According to PBEsol on HSE06 geometries, a Vac_O-Vac_O pair in o-hafnium oxide (Pca21, #29) (charge -1, spin 1/2, on the O site with 4 Hf at a mean 2.18 Å and the O site with 4 Hf at a mean 2.18 Å, about C1 symmetry, nucleus: Hf with 5 O at 2.04 to 2.26 Å, 3.26 Å from the atom with the most spin) (remark: this charge is never the stable one; the electron may be partly the host's own) has an integrated spin magnetization in the atom's Voronoi volume of 0.117 electrons.
According to PBEsol on HSE06 geometries, Al on Si's site next to interstitial Cu in alpha-quartz SiO2 (P3221) (charge -1, spin 1/2, about C2 symmetry, nucleus: Si with 4 O at 1.65 to 1.72 Å and 1 Cu at 2.30 Å, 2.3 Å from the atom with the most spin) (remark: this charge is never the stable one) has an integrated spin magnetization in the atom's Voronoi volume of 0.185 electrons.
According to DD-PBE0 on HSE06 geometries, a Vac_Si-N_Si pair in c-silicon (charge 0, spin 1/2, about Cs symmetry, nucleus: Si with 3 Si at 2.33 to 2.34 Å, with the most spin) has an integrated spin magnetization in the atom's Voronoi volume of 0.491 electrons.
At the DD-PBE0 on HSE06 geometries level, a N_O-Al_Ga pair in IGZO (InGaZnO4) (P2/m, #10) (Ga and Zn ordered in rows, charge +2, spin 1/2, on the O site with 2 Ga and 2 Zn at a mean 1.99 Å, about Cs symmetry, nucleus: Al with 4 O at 1.76 to 2.04 Å and 1 N at 1.85 Å, part of the defect, 1.85 Å from the atom with the most spin) shows an integrated spin magnetization in the atom's Voronoi volume of 0.001 electrons.